Calculated properties

- intermetallic Pt$_{2}$NiCu$_{9}$ [Cmmm], neutral B interstitial, 24-atom supercell, elemental reference states: r2SCAN E$_{form}$ 0.3 eV
- chromium antimonide (Cr$_{31}$Sb) [I$\bar{4}$m2]: LDA density of states within about 0.4 eV of the Fermi energy 0.886 states/eV per atom
- intermetallic BaIr$_{2}$In$_{9}$ [P6/mmm], Sn-for-In substitution (10-fold site), 1 out of 18: mBEEF density of states within about 0.4 eV of the Fermi energy 0.269 states/eV per atom
- MnB2 [P6/mmm], N substituting for B, 1 in 16: PBEsol cell parameter a 2.955 Å, unit-cell edge length c 2.961 Å, ⟨d$_{NN}$⟩ (dopant site, 3-fold coordination) 1.581 Å, volume change per atom 0.710 %